Simulation summary

| Crystal | Symmetry | Functional | Result |
|---|---|---|---|
| silver magnesium manganese oxide Ag₂MgMnO₄ | P2/m, #10 | HSE06 | computed smallest valence-to-conduction band separation at the same k-point 2.24 eV |
| niobium chromium silicide Nb₂Cr₃Si | R3̄m, #166 | r2SCAN | average volume per atom 13.7 Å^3/atom |
| intermetallic Sc₅Zr₄Ag | P4/mmm, #123 | r2SCAN | average volume per atom 23.0 Å^3/atom |
| Li₅HF₄ | R3̄m, #166 | r2SCAN | electron effective mass in the ab plane 0.50 m0 |
| intermetallic PdSn₃ | Cmce, #64 | r2SCAN | rigidity modulus 29.8 GPa; Young's modulus (Y) 78.6 GPa; Poisson coefficient 0.32; density ρ 8.36 g/cm3; K 71.6 GPa; Ranganathan–Ostoja-Starzewski anisotropy index 0.28 |
| Pd₇AsP₂ | I4/mmm, #139 | r2SCAN | Pd 4d electron count per atom (filled states) 9.2; DOS-weighted average of E − EF over occupied Pd 4d states -3.47 eV; As 4s electron count per atom (filled states) 1.8; DOS-weighted average of E − EF over occupied As 4s states -11.02 eV; As 4p electron count per atom (filled states) 3.4; DOS-weighted average of E − EF over occupied As 4p states -4.30 eV |
| cesium magnesium zinc phosphide CsMg₂Zn₂P₃ | P4̄m2, #115 | r2SCAN | formation energy -0.63 eV/atom |
| thallium aluminum selenide TlAlSe₂ | I4/mcm, #140 | r2SCAN + SOC | r2SCAN Eg w/ SOC 0.63 eV |